Calculated properties

scattering in proportion to the density of states in r2SCAN with spin-orbit coupling gives FeSi-type RuSi in P2_13, #198 (temperature: 300, doping: 20) an n-type Seebeck coefficient S (n = 10²⁰ cm⁻³, T = 300 K, scattering rate ∝ DOS) of -376 μV/K and a S (p = 10²⁰ cm⁻³, T = 300 K, τ⁻¹ ∝ DOS) of 205 μV/K.
scattering in proportion to the density of states in r2SCAN with spin-orbit coupling predicts that NaNbTe2 in P-6m2 (temperature: 300, doping: 20) has an n-type Seebeck coefficient S (n = 10²⁰ cm⁻³, T = 300 K, scattering rate ∝ DOS) of -127 μV/K and a S (p = 10²⁰ cm⁻³, T = 300 K, τ⁻¹ ∝ DOS) of 47 μV/K.